Task: estimate the r²SCAN result for glassy Si0.52La0.4Zr0.08O1.49N0.2 (remark: a learned potential made the glass).
Answer: εs 14.1

Q: What does r2SCAN+rVV10 give for amorphous Hf oxynitride with 34% N (remark: a learned potential made the glass)?
A: The mass density is 10.05 g/cm^3, the E-modulus is 164 GPa, the mean cationic coordination number ⟨CN⟩ is 6.11, the average nearest-neighbor bond length is 2.133 Å and the energy of formation from the elements is -3.01 eV/atom.

Q: What does r2SCAN with HSE06's shift give for amorphous Si70Al15P15 oxide (remark: a learned potential made the glass)?
A: The calculated Tauc gap is 7.47 eV and the n(633 nm) is 1.467.

Task: estimate the r²SCAN result for glassy Al0.405Si0.375Ta0.12Y0.1O1.31N0.33 (remark: a learned potential made the glass).
Answer: form. energy -2.658 eV/atom